Simulation summary

| formula | symmetry | case | theory | phonon frequency below which 50% of the heat is carried for a grain size of 100 nm [cm⁻¹] | phonon frequency below which 90% of the heat is carried for a grain size of 100 nm [cm⁻¹] |
|---|---|---|---|---|---|
| Fe2Mg3O7 | Cmc21 | temp. 300 K | r²SCAN+U | 87 | 324 |